Computed values

[r2SCAN+rVV10] slab model of the orthorhombic Pbcn ZrO2 (111) surface (free-standing, 5 cation layers), indexed on a 5.0 × 5.6 × 5.2 Å cell, with 2 × (O replaced by NH) on each face per 48 Å² cell (remark: not checked against measurements; the Pbcn crystal isn't quite a minimum; it may have no barrier to the lower form; sensitive to the arrangement of H; only metastable; the k-mesh can miss a band edge): electron affinity from the bulk CBM, averaged over both surfaces = 1.86 eV
[r2SCAN+rVV10] slab model of the orthorhombic Pbcn Hf0.5Zr0.5O2 (111) surface (free-standing, 5 cation layers), indexed on a 4.9 × 5.7 × 5.2 Å cell, Hf and Zr in alternate planes, at -1.5% biaxial strain, bare (remark: not checked against measurements; it may have no barrier to the lower form; only metastable; the k-mesh can miss a band edge): electron affinity of the P+ face measured from the bulk EC = 2.44 eV, Eea relative to the bulk conduction-band edge (negatively polarised face) = 2.33 eV